Simulation summary

compound	symmetry	system	method	remark	result
CaZrO<sub>3</sub>(010) surface	#63	15.5-Å-thick slab	HSE06	-	mean nearest-neighbor separation 2.116 Å; height difference between the highest and lowest nuclei in the film 14.53 Å; shortest nearest-neighbor distance 2.030 Å
WCu4	Pm	neutral Cu vacancy (next to 8 Cu and 2 W), 30-atom cell, Cu-rich	r²SCAN	-	defect formation energy 0.50 eV
EuPt<sub>4</sub>In	#216	substitutional strontium on the europium site, 1 in every 4 substituted	r²SCAN	-	substitution energy 0.64 eV
Hf<sub>4</sub>SnC<sub>2</sub>Bi	#187	substitutional aluminum on the tin site, 1 in every 4 substituted	HSE06	-	electronic DOS in a window of about ±0.4 eV centered on the Fermi energy 0.323 states/eV per atom
Ca<sub>2</sub>Bi<sub>2</sub>SbPO<sub>8</sub>	#8	-	SevenNet-l3i5 (machine-learned potential)	-	ΔE<sub>f</sub> -1.73 eV/atom
V<sub>4</sub>O<sub>9</sub>N	#1	intermediate pair	HSEsol	-	theoretical energy of the lowest unoccupied state relative to the highest occupied state 1.518 eV
EuIn4	-	(110) film, about 9 Å thick	r²SCAN	-	theoretical electronic band gap 0.00 eV
Sc<sub>6</sub>ZnAl<sub>5</sub>(010) surface	#65	14.2-Å-thick slab	PBEsol	-	surface formation energy 1.46 J/m²
ordered PbS<sub>0.2</sub>Se<sub>0.6</sub>Te<sub>0.2</sub>	#8	neutral selenium vacancy (site 1 of 3), cell size N<sub>atoms</sub> = 30	r²SCAN	-	mean outward relaxation of the nearest neighbours around the defect -0.107 Å; max. displacement of host atoms 0.237 Å
Mn<sub>2</sub>FeAl<sub>3</sub>	#123	substitutional lead on the aluminum site (13-fold site), 1 in every 12 substituted	HSE06	doubtful: it includes the strain energy of another functional's geometry	substitution energy 2.38 eV
Zr<sub>3</sub>IrNi<sub>2</sub>Zn<sub>3</sub>(10-10) surface	#189	12.2-Å-thick slab	r²SCAN	-	work function Φ 3.85 eV
BaSrZn2SiSn	P3m1	neutral Zn interstitial, 24-atom cell	r²SCAN	-	max. displacement of host atoms 1.594 Å